{"compound": "rhombohedral Hf3Cu3Sn3Sb", "space_group": "R3c", "method": "r2SCAN+rVV10", "density [g/cc]": 10.55, "formation energy with respect to competing phases [meV/atom]": 76, "crystal binding energy relative to isolated atoms [eV per atom]": 4.82, "density of states at the Fermi level [per eV per atom]": 0.04}
{"compound": "monoclinic Li2CaBr4", "space_group": "C2/m", "method": "r2SCAN", "density [g/cc]": 3.32, "crystal binding energy relative to isolated atoms [eV per atom]": 3.47}
{"compound": "monoclinic Cs2Cd2O3", "space_group": "C2/m", "method": "r2SCAN", "density [g/cc]": 5.77, "crystal binding energy relative to isolated atoms [eV per atom]": 2.97}
{"compound": "orthorhombic Y2Al25N27", "space_group": "Imm2", "method": "r2SCAN", "density [g/cc]": 3.46, "formation energy with respect to competing phases [meV/atom]": 120, "crystal binding energy relative to isolated atoms [eV per atom]": 5.75}
{"compound": "monoclinic TlPbCdBr5", "space_group": "P21/c", "method": "r2SCAN+rVV10", "density [g/cc]": 5.97, "formation energy with respect to competing phases [meV/atom]": 69, "crystal binding energy relative to isolated atoms [eV per atom]": 2.75}
{"compound": "rhombohedral KSc4GeAs2Te2", "space_group": "R-3m", "method": "r2SCAN", "density [g/cc]": 4.67, "formation energy with respect to competing phases [meV/atom]": 97, "crystal binding energy relative to isolated atoms [eV per atom]": 4.43, "density of states at the Fermi level [per eV per atom]": 0.23}
{"compound": "orthorhombic CdBe2S3", "space_group": "Cmc21", "method": "r2SCAN", "density [g/cc]": 3.61, "formation energy with respect to competing phases [meV/atom]": 28, "crystal binding energy relative to isolated atoms [eV per atom]": 3.98}
{"compound": "tetragonal Na4RuIr3Ge4", "space_group": "P-4m2", "method": "r2SCAN", "density [g/cc]": 7.48, "formation energy with respect to competing phases [meV/atom]": 2, "crystal binding energy relative to isolated atoms [eV per atom]": 4.32, "density of states at the Fermi level [per eV per atom]": 0.34}
{"compound": "trigonal Ni2CuAl", "space_group": "P-3m1", "method": "r2SCAN", "density [g/cc]": 7.66, "formation energy with respect to competing phases [meV/atom]": 32, "crystal binding energy relative to isolated atoms [eV per atom]": 4.55, "density of states at the Fermi level [per eV per atom]": 0.47}
{"compound": "KMoO3", "space_group": "Pm-3m", "method": "r2SCAN", "density [g/cc]": 5.06, "crystal binding energy relative to isolated atoms [eV per atom]": 5.23, "density of states at the Fermi level [per eV per atom]": 0.215}
{"compound": "tetragonal CaPaSb2", "space_group": "I41/amd", "method": "r2SCAN", "density [g/cc]": 6.68, "crystal binding energy relative to isolated atoms [eV per atom]": 4.33, "density of states at the Fermi level [per eV per atom]": 0.20}
{"compound": "Ta2TeSe2", "space_group": "P21/m", "method": "r2SCAN", "density [g/cc]": 9.79, "formation energy with respect to competing phases [meV/atom]": 13, "crystal binding energy relative to isolated atoms [eV per atom]": 5.36, "density of states at the Fermi level [per eV per atom]": 0.39}
{"compound": "fluorite-type ScH2", "space_group": "Fm-3m", "system": "no spin", "method": "r2SCAN", "density [g/cc]": 2.88, "density of states at the Fermi level [per eV per atom]": 0.224, "measured": "ScH2 (Fm-3m): density 2.851 g/cm³ (X-ray)"}
{"compound": "cubic Mn2FeGe", "space_group": "F-43m", "method": "r2SCAN", "density [g/cc]": 7.68, "formation energy with respect to competing phases [meV/atom]": 88, "crystal binding energy relative to isolated atoms [eV per atom]": 3.80, "density of states at the Fermi level [per eV per atom]": 0.59}
{"compound": "berlinite (AlPO4)", "space_group": "P3121", "method": "r2SCAN+rVV10", "density [g/cc]": 2.70, "formation energy with respect to competing phases [meV/atom]": -67, "crystal binding energy relative to isolated atoms [eV per atom]": 5.99, "measured": "density 2.62 g/cm³ (berlinite, calculated from X-ray cell)"}
{"compound": "Ni3Al9O16", "space_group": "P1", "method": "r2SCAN", "density [g/cc]": 4.28, "formation energy with respect to competing phases [meV/atom]": 84, "crystal binding energy relative to isolated atoms [eV per atom]": 6.07}
{"compound": "trigonal Hf3CdB4Bi", "space_group": "P3m1", "method": "r2SCAN", "density [g/cc]": 11.31, "crystal binding energy relative to isolated atoms [eV per atom]": 5.92, "density of states at the Fermi level [per eV per atom]": 0.45}
{"compound": "hexagonal Re3N", "space_group": "P63/mmc", "method": "r2SCAN", "density [g/cc]": 19.40, "formation energy with respect to competing phases [meV/atom]": 191, "crystal binding energy relative to isolated atoms [eV per atom]": 6.77, "density of states at the Fermi level [per eV per atom]": 0.56}
{"compound": "triclinic Ti4N5", "space_group": "P-1", "method": "r2SCAN", "density [g/cc]": 4.72, "formation energy with respect to competing phases [meV/atom]": 38, "crystal binding energy relative to isolated atoms [eV per atom]": 6.47, "density of states at the Fermi level [per eV per atom]": 0.24}
{"compound": "trigonal Ir2Cu3", "space_group": "P-3m1", "method": "r2SCAN", "density [g/cc]": 14.82, "formation energy with respect to competing phases [meV/atom]": 57, "crystal binding energy relative to isolated atoms [eV per atom]": 5.13, "density of states at the Fermi level [per eV per atom]": 0.62}
{"compound": "trigonal KLa2AsSe2", "space_group": "P-3m1", "method": "r2SCAN+rVV10", "density [g/cc]": 4.90, "formation energy with respect to competing phases [meV/atom]": 4, "crystal binding energy relative to isolated atoms [eV per atom]": 4.98}
{"compound": "tetragonal ordered Ba0.5Ca0.5H2", "space_group": "P4/nmm", "method": "r2SCAN", "density [g/cc]": 3.18, "crystal binding energy relative to isolated atoms [eV per atom]": 2.87}
{"compound": "cubic CuCo5Se8", "space_group": "F-43m", "method": "r2SCAN", "density [g/cc]": 6.65, "formation energy with respect to competing phases [meV/atom]": -1, "crystal binding energy relative to isolated atoms [eV per atom]": 3.76, "density of states at the Fermi level [per eV per atom]": 0.26}
{"compound": "Li4BiInO6", "space_group": "P2/c", "method": "r2SCAN", "density [g/cc]": 5.99, "formation energy with respect to competing phases [meV/atom]": 9, "crystal binding energy relative to isolated atoms [eV per atom]": 4.09}
{"compound": "Sc3Pd2Pt6Sn4", "space_group": "R-3m", "method": "r2SCAN", "density [g/cc]": 12.13, "formation energy with respect to competing phases [meV/atom]": 146, "crystal binding energy relative to isolated atoms [eV per atom]": 5.25, "density of states at the Fermi level [per eV per atom]": 0.47}
{"compound": "tetragonal CsNi16Al10Te2", "space_group": "P4/mmm", "method": "r2SCAN", "density [g/cc]": 6.52, "formation energy with respect to competing phases [meV/atom]": 50, "crystal binding energy relative to isolated atoms [eV per atom]": 4.54, "density of states at the Fermi level [per eV per atom]": 0.52}
{"compound": "rock-salt YN", "space_group": "Fm-3m", "method": "r2SCAN", "density [g/cc]": 5.83, "crystal binding energy relative to isolated atoms [eV per atom]": 6.41, "measured": "density 5.9 g/cm³, cohesive energy 1197 kJ/mol (heats of formation)"}
{"compound": "Zr6Ni7Sn6", "space_group": "P-4m2", "method": "r2SCAN", "density [g/cc]": 7.98, "formation energy with respect to competing phases [meV/atom]": 35, "crystal binding energy relative to isolated atoms [eV per atom]": 5.22, "density of states at the Fermi level [per eV per atom]": 0.23}
{"compound": "monoclinic LiSbSeS", "space_group": "Cc", "method": "r2SCAN+rVV10", "density [g/cc]": 4.45, "formation energy with respect to competing phases [meV/atom]": 17, "crystal binding energy relative to isolated atoms [eV per atom]": 3.30}
{"compound": "Ba4NbBi4", "space_group": "P42/nmc", "method": "r2SCAN+rVV10", "density [g/cc]": 6.46, "formation energy with respect to competing phases [meV/atom]": 164, "crystal binding energy relative to isolated atoms [eV per atom]": 3.69}
{"compound": "NiZr2Te2", "space_group": "R-3m", "method": "r2SCAN", "density [g/cc]": 6.49, "formation energy with respect to competing phases [meV/atom]": 345, "crystal binding energy relative to isolated atoms [eV per atom]": 4.67, "density of states at the Fermi level [per eV per atom]": 0.59}
{"compound": "cubic CsBaZr2O6", "space_group": "Fm-3m", "method": "r2SCAN", "density [g/cc]": 5.94, "formation energy with respect to competing phases [meV/atom]": 139, "crystal binding energy relative to isolated atoms [eV per atom]": 6.14, "density of states at the Fermi level [per eV per atom]": 0.53}